Simulation summary

crystal & symmetry & case & method & remark & result \\
\hline
titanium disilicide & Fddd, #70 & C interstitial (C$_{\mathrm{i}}$), most stable site, C next to 4 Si & DFT-r2SCAN & - & Bader charge on C -2.60 e; volume of the C atom's Bader basin 13.5 Å3 \\
3-atom Ag cluster on clean Si(100), p(2×2) asymmetric-dimer reconstruction & - & lowest form found, unreacted with the surface & DFT-PBEsol & the same calculation in r2SCAN+rVV10 missed its lab check; may include a change of the surface itself & energy gain per atom on clustering of isolated adatoms (positive if clustering is favorable) 0.12 eV; binding energy of one atom to the rest of the adsorbed cluster, relative to an isolated adatom (positive if bound) 0.16 eV; energy per atom above the bulk-metal reference 0.36 eV; average energy per atom needed to remove all atoms of the cluster from the surface to vacuum as free atoms 2.73 eV \\